Calculated properties

Crystal & System & Method & Remark & Xe Bader charge (ground state) [e] \\
\hline
hydroxylated anatase TiO2(001), with 4.7 terminal OH per nm² & Xe atom (bonded to 2 F) of intact adsorbed XeF2, coverage 0.78 per nm² & r2SCAN on r2SCAN+rVV10 geometries & the real surface's full reconstruction is left out; at best metastable, as a reacted form is lower & 1.22 \\